According to r²SCAN+rVV10, the band of the Si-O stretch of OH bonded to Si (the higher in wavenumber of 2 such; 3 modes per cell) at the reacting site after the step O-SiMe3* + Sn(NMe2)4 → O-Sn(NMe2)3* + SiMe3(NMe2) (earlier: SiMe3(NMe2) binds at O-H and loses NMe2 as HNMe2) on α-cristobalite SiO2(101) with 4.9 single silanols per nm² (1.6 nm² cell) (remark: not checked against measurements; the product may have lower forms) has a surface-normal component of the infrared intensity per cell of 270 km/mol. At the DD-PBE0 on HSE06 geometries level, substitutional Cr on the Zr site in monoclinic ZrO2 (charge -1, spin 3/2, about C1 symmetry, nucleus: Zr with 7 O at 2.05 to 2.31 Å, 3.3 Å from the atom with the most spin) (remark: not checked against measurements) shows a C_Q(⁹¹Zr) of -28.5 MHz. According to r2SCAN meta-GGA, a Ca–P defect pair (Ca_Ga–P_N) in GaN (spin magnetic moments of 0 and 1 μB in charge states +1 and 0, respectively, metastable in charge state +1) (remark: it has rearranged away from the named sites; one vibration describes it poorly; from an extrapolated curve; such barriers missed their lab check, and real ones can be far lower) has a classical electron trapping barrier from configuration-coordinate potential energy curves, defect charge +1 before capture of 0.15 eV and an E_b,p (classical, CC diagram, q = 0 before capture) of 0.82 eV. At the rev-vdW-DF2 level, a single Fe atom adsorbed on a suspended 2H-MoSe2 monolayer (remark: not checked against measurements) shows a binding energy of the free neutral atom to the sheet (positive if bound) of 1.86 eV. According to DD-PBE0 on HSE06 geometries, Au at a substitutional site neighboring a vanadium interstitial defect in Si (charge +2, spin 1, about C2v symmetry, nucleus: Si with 4 Si at 2.34 to 2.42 Å and 1 V at 2.47 Å, 2.47 Å from the atom with the most spin, mean of 2 alike) (remark: rough, as it's sensitive to the k-mesh; the isotropic part lacks core polarization) has a Si-29 contact hyperfine constant of 16.6 MHz and an anisotropic ²⁹Si hyperfine constant b (A∥ = a + 2b) of 0.97 MHz. At the PBE0-D3(BJ)//ωB97X-D3(BJ) level, the reactant complex of the gas-phase oxidative addition Ru(tmm)(CO)2 + SiHCl3 → RuH(SiCl3)(tmm)(CO)2 (singlet; tmm: trimethylenemethane) (remark: not checked against measurements) shows an enthalpy relative to the separated reactants at 298 K of -59.2 kJ mol⁻¹. According to PBEsol on HSE06 geometries, a N antisite on the B site in h-BN (at the measured lattice, charge +1, spin 1/2, about D3h symmetry, nucleus: B with 3 N at 1.45 Å, 3.63 Å from the atom with the most spin, mean of 6 alike) has a ¹¹B Fermi contact term A_iso of 0.02 MHz, a b(¹¹B) (A∥ = a + 2b) of 0.38 MHz, a ¹¹B quadrupolar coupling constant C_Q of 3.44 MHz and a ∫(ρ↑ − ρ↓) dV over the atom's Voronoi cell of 0.001 electrons. At the PBEsol on rescaled r²SCAN geometries level, C bound to the Ru vacancy in RuTi in No. 221 (relative to the vacancy-free host, C adjacent to 1 Ru and 4 Ti, CH4 as C source and H2 as by-product, pure Ru as reservoir for the removed Ru) (remark: not checked against measurements) shows a solution energy without ZPE correction of 4.45 eV and a solution energy with zero-point vibrational energy (ZPVE) evaluated at the r2SCAN level of 3.90 eV.